| Formula | Symmetry | System | Method | Remark | Result |
|---|---|---|---|---|---|
| KNaCeCl6 | Cm | - | N12-SX | - | calculated minimum direct band gap 3.959 eV |
| Nb₂PbO₆ | C2/c | - | MACE-MPA-0 (machine-learned potential) | without LO-TO splitting | highest Γ-point phonon frequency 819 1/cm |
| AgCuHgSnTe₄ | I4̄ | - | r2SCAN | - | unit cell dimension a 6.403 angstrom; c-axis lattice parameter 12.50 angstrom; volumetric mass density 6.486 g/cm3; average nearest-neighbor distance 2.662 angstrom; shortest center-to-vertex distance in the Hg coordination polyhedron 2.867 angstrom; longest Hg–X distance (X = first-shell neighbor) 2.867 angstrom |
| Ca₂MgCo₂ | Immm | - | HSE06 | doubtful: the run may have ended in a false, metastable or unconverged electronic or spin state | bulk modulus B_0 33 GPa |
| ordered PtSSe₀.₅Te₀.₅ | P2₁/m | - | r2SCAN+D3(BJ) | - | ΔE_f -0.44 eV atom⁻¹ |
| C₄Br₄S₃ | P1̄ | - | DD-RSH-CAM | - | calculated bandgap energy 2.86 eV |
| Ru₄PtNi | Cm | Cm chemical order, 50% hetero-pairs | PBEsol | - | ΔE_f 0.08 eV atom⁻¹ |
| TiCo₄Ge₆ | I4̄2m | - | r2SCAN | - | ΔE_f -0.15 eV atom⁻¹ |